| Compound | Space group | Functional | net magnetic moment μ [Bohr magnetons per atom] |
|---|---|---|---|
| LaLuAg2Te4 | Cmm2 | r²SCAN+rVV10 | 0.0 |
| Fe2RuAl | F-43m | r²SCAN | 1.5 |
| Li4PdH4 | I4/mmm | r²SCAN | 0.0 |
| SrZnAsP | Imm2 | r²SCAN+rVV10 | 0.0 |
| RbHgAuSe2 | Pccm | r²SCAN+rVV10 | 0.0 |
| Li2YSbS4 | C2 | r²SCAN | 0.0 |
| KCo2As2 | I4/mmm | r²SCAN | 0.0 |
| Sb4O5 | Imm2 | r²SCAN | 0.0 |
| LiCaScN2 | Cmc21 | r²SCAN+rVV10 | 0.0 |
| GaSeBr | Pca21 | HSE06+D3 | 0.0 |
| CaB2C4 | Amm2 | HSE | 0.0 |
| Na2SnAs2 | P-4m2 | r²SCAN+rVV10 | 0.0 |